Task: estimate the PET-OMAD-S (machine-learned potential) result for ZnCdTaN3 (Cm, monoclinic) (superlattice with a 2 + 2 repeat).
Answer: ΔHf -0.45 eV/atom

Task: estimate the EAM (force field) result for Mo (Im-3m).
Answer: VRH shear modulus G 123.7 GPa, Young's modulus (Voigt–Reuss–Hill average) 320.4 GPa, C11 449.4 GPa, C12 167.1 GPa, C44 113.2 GPa and Poisson's ratio (Hill) 0.295
In experiments on it, the shear modulus is 120 GPa (bcc), the Young's modulus is 324 GPa (wire), the C11 is 460 GPa (bcc, single crystal, 298 K), the C12 is 173 GPa (bcc), the C44 is 109 GPa (bcc, single crystal) and the Poisson's ratio is 0.321 (bcc, 293 K).

Q: What does PET-OMat-S (machine-learned potential) give for YHf2C3 (P-3m1, trigonal)?
A: The ΔHf is -0.67 eV/atom.

Q: What does TM give for LaYNi2Au (Amm2) (1 + 1 superlattice)?
A: The calculated band gap is 0.00 eV.

Q: What does HSE06@PBE give for perovskite KZnF3 (Pm-3m)?
A: The calculated band gap is 6.32 eV.

Q: What does r2SCAN give for AgScS2 (I-42d)?
A: The photon energy at which the absorption coefficient reaches 10 μm⁻¹ is 2.774 eV, the R at 589 nm is 22.82 %, the refractive index at a wavelength of 589 nm is 2.829, the Im(ñ) at 589 nm is 0.000, the refractive index at a wavelength of 193 nm is 1.826 and the Im(ñ) at 193 nm is 1.186.

Q: What does SevenNet-l3i5 (machine-learned potential) give for AgCO3 (R-3c, rhombohedral)?
A: The ΔHf is -0.85 eV/atom.

Q: What does r2SCAN give for V2Ni3Pd3 (Pmmn, orthorhombic) (superlattice with a 2 + 2 repeat)?
A: The N(E) within ~0.4 eV of EF is 0.806 states/eV per atom.

Q: What does PET-OMAD-S+D3(BJ) (machine-learned potential) give for K2AlRhSeS3 (Cm) (2 + 2 superlattice)?
A: The volume is 19.8 A^3/atom.

Task: estimate the LDA result for TaMnFe (Imma).
Answer: N(E) within ~0.4 eV of EF 1.416 states/eV per atom

Task: estimate the HSE06 result for LiCa2CuO4 (P4/mmm, tetragonal).
Answer: cell parameter a 5.387 Å, lattice parameter c 3.170 Å, mass per unit volume 3.874 g/cm^3, average nearest-neighbor distance 2.011 Å and mean separation ⟨d⟩ between calcium and its 8 closest neighbors 2.479 Å

Q: What does PBEsol give for Mn (P6/mmm, hexagonal)?
A: The calculated band gap is 0.00 eV.
Experiment gives Mn (β, P4132) a band gap of 0 eV (metallic, no gap).

Task: estimate the OFR2 result for TaNbRu2Co2Pt2 (Pmmm, orthorhombic) (superlattice with a 1 + 1 repeat) (remark: doubtful: it includes the strain energy of another functional's geometry).
Answer: ΔHf -0.41 eV/atom

Task: estimate the rVV10 result for CoAg2NiAl4 (Pmmm, orthorhombic).
Answer: ΔHf -0.32 eV/atom

Q: What does LDA (VWN) give for InBi (P4/nmm, tetragonal)?
A: The N(E) within ~0.4 eV of EF is 0.356 states/eV per atom.

Task: estimate the MACE-MPA-0 (machine-learned potential) result for Hf2Ta2WRu (Pmm2, orthorhombic) (superlattice with a 2 + 2 repeat).
Answer: VRH shear modulus G 59.96 GPa, Young's modulus (Voigt–Reuss–Hill average) 163.6 GPa, Poisson's ratio (Hill) 0.364, longitudinal sound velocity vl (polycrystalline) 4.271 km/s, transverse wave speed cT in a polycrystalline solid 1.976 km/s and Debye temperature ΘD from the average sound velocity 252.4 K

Task: estimate the PBEsol result for CuCNSe (R3m).
Answer: C33 191.9 GPa, C44 8.52 GPa, largest normal-mode wavenumber at the simulation cell's Brillouin-zone center 2151 cm⁻¹, Poisson's ratio (Hill) 0.356, longitudinal sound velocity vl (polycrystalline) 4.326 km/s and transverse wave speed cT in a polycrystalline solid 2.043 km/s

Task: estimate the HSE06 result for Pt2AuZn (P4/mmm, tetragonal).
Answer: Debye temperature ΘD from the average sound velocity 242.0 K

Task: estimate the PBEsol result for 2H-CuAlO2 (P63/mmc, hexagonal).
Answer: ΔHf -2.11 eV/atom

Q: What does r2SCAN give for BaCaZn2Bi2H2 (Pm, monoclinic) (superlattice with a 2 + 2 repeat)?
A: The ΔHf is -0.61 eV/atom.

Task: estimate the PET-OMat-S (machine-learned potential) result for MnMoIr6 (P-3m1) (2 + 2 superlattice).
Answer: B0 261 GPa

Q: What does r2SCAN give for CaLaTe2 (P4/mmm, tetragonal)?
A: The volume is 33.4 A^3/atom.

Q: What does PBEsol give for Sc4RuCo (I422)?
A: The N(E) within ~0.4 eV of EF is 1.022 states/eV per atom.

Q: What does PBEsol give for BaSrMg4Cu2In2 (P4mm) (1 + 1 superlattice)?
A: The volume is 25.3 A^3/atom.

Q: What does r²SCANh give for Sr4CuAuBi2 (P4/nmm, tetragonal) (superlattice with a 2 + 2 repeat)?
A: The calculated band gap is 0.73 eV.

Task: estimate the LDA result for CuNiAlB2 (Cmmm, orthorhombic) (superlattice with a 1 + 1 repeat).
Answer: N(E) within ~0.4 eV of EF 0.294 states/eV per atom

Q: What does PBEsol give for CoRuNiAl (P4/mmm, tetragonal) (superlattice with a 2 + 2 repeat)?
A: The mass per unit volume is 8.662 g/cm^3, the average nearest-neighbor distance is 2.469 Å, the cell parameter a is 4.078 Å, the lattice parameter c is 11.33 Å, the mean separation ⟨d⟩ between ruthenium and its 8 closest neighbors is 2.534 Å and the mean separation ⟨d⟩ between cobalt and its 8 closest neighbors is 2.433 Å.

Task: estimate the PET-OMat-S (machine-learned potential) result for MgCdS2 (I-42d).
Answer: ΔHf -1.03 eV/atom

Q: What does r2SCAN give for TlInSb4 (P6/mmm, hexagonal) (superlattice with a 2 + 2 repeat)?
A: The N(E) within ~0.4 eV of EF is 0.502 states/eV per atom.

Q: What does PBEsol give for VFe2NiPt (P2/m, monoclinic) (superlattice with a 1 + 1 repeat) (remark: doubtful)?
A: The volume is 12.1 A^3/atom.

Q: What does r2SCAN give for Y8ON (P-1, triclinic) (superlattice with a 2 + 2 repeat)?
A: The volume is 29.5 A^3/atom.

Q: What does LAK give for Hf4GaSn (P4/mcc, tetragonal) (superlattice with a 1 + 1 repeat) (remark: doubtful: it includes the strain energy of another functional's geometry)?
A: The ΔHf is -0.32 eV/atom.